Computed values

Crystal	Space group	Case	Functional	Remark	Result
Cd$_{5}$S$_{2}$Se$_{4}$Zn	Cm	neutral Cd vacancy defect (site 3 of 5), simulation box of 36 atoms	r2SCAN+rVV10	-	calculated largest gap near E$_{F}$ 1.438 eV; calculated HOMO-LUMO energy gap ΔE$_{HL}$ 0.000 eV
Ga$_{6}$Ir$_{4}$Y	-	(001) surface slab, ≈9-Å-thick layer with the outermost Ga substituted by Al, indices in the ordered crystal's lattice basis	HSE	-	electron work function 4.41 eV
Br$_{4}$I$_{2}$Rb$_{2}$Te	I4/m	-	LDA	-	elastic stiffness c44 7.84 GPa; Hill-averaged Poisson ratio 0.359; isotropic aggregate V$_{P}$ 2.720 km s⁻¹; speed of sound (shear waves, polycrystal) 1.274 km s⁻¹; Debye temperature from elastic wave velocities 133.4 K
Y4AuAg3	P4/mmm	neutral Ag vacancy (site 1 of 2), 32-atom cell	mBEEF	-	DOS within ~0.4 eV of E$_{F}$ 0.676 states/eV per atom
HKRb$_{2}$Te	P4/mmm	neutral Te vacancy defect, 40-site supercell, all Δμ = 0 relative to the elemental phases	HSE	doubtful: it includes the strain energy of another functional's geometry	E$_{form}$ 4.30 eV
AsB$_{4}$P$_{3}$	P$\bar{4}$3m	-	GGA-PBEsol	-	hole effective mass m$_{h}$* harmonically averaged over directions 0.274 m_0; G$_{H}$ 153.1 GPa; E$_{VRH}$ 349.2 GPa; Γ-point frequency of the computational cell's topmost phonon branch 783.0 1/cm; enthalpy of mixing ΔH$_{mix}$ from the F$\bar{4}$3m end members BP and BAs 11.75 meV per atom; Hill-averaged Poisson ratio 0.141
Au2Ag7	P-31m	Ni substituting for Au, 25% Ni	LDA	-	DOS within ~0.4 eV of E$_{F}$ 0.377 states/eV per atom
I$_{6}$NbV	P$\bar{3}$1m	neutral Nb-on-I antisite defect, simulation box of 24 atoms	rVV10	-	DOS within ~0.4 eV of E$_{F}$ 0.628 states/eV per atom; spin polarisation of the electronic states near the Fermi level 44.95 %; total magnetization of the cell 5.989 Bohr magnetons; maximum site-projected spin moment 2.482 Bohr magnetons